First-principles data

At the SevenNet-l3i5 (machine-learned potential) level, TiAgZnAl (space group F-43m, No. 216) shows a B0 of 100 GPa.
According to optPBE-vdW, IrPtAl2 (space group P4/mmm, No. 123) has a B0 of 204 GPa.
According to PBEsol, BeZnTe2 (space group Cm, No. 8) has a B0 of 55 GPa.
At the PBEsol level, CaBi2O6 (space group P-31m, No. 162) shows a B0 of 86 GPa.
At the BEEF-vdW level, Ca4BiTe2Br (space group I4/mmm) shows a B0 of 31 GPa.
At the SevenNet-0 (machine-learned potential) level, CsLiO2Cl (space group Cm, No. 8) shows a B0 of 15 GPa.
According to PET-OMat-S (machine-learned potential), VMo6 (space group R-3m, No. 166) has a B0 of 242 GPa.
According to PET-OMAD-S (machine-learned potential), InGa3P2Sb2 (space group P-4m2, No. 115) has a B0 of 59 GPa.
At the PET-OMat-S (machine-learned potential) level, ordered W1.5Mo1.5Rh (space group P-4m2, No. 115) shows a B0 of 269 GPa.
According to PBEsol, CaMg2AsP (space group P3m1, No. 156) (1 + 1 superlattice) has a B0 of 57 GPa.
According to HSE12, CdPt5Sb (space group P4/mmm, No. 123) has a B0 of 197 GPa.
According to PBEsol, Zn2SnSiSbP3 (space group P1) has a B0 of 72 GPa.